First-principles data

Calculations on a single Cu adatom at a close-packed step, with In in every second site of its edge, of Cu(100) with r²SCAN+rVV10 (remark: the adatom is metastable, as it's lower once it enters or rearranges the surface; the added element's arrangement is assumed) yield a d$_{NN}$(Cu) at the step foot of 2.38 angstrom, a q$_B$ at the foot of the step of 0.00 e and an absolute Hirshfeld spin magnetic moment at the base of the step of 0.00 Bohr magnetons.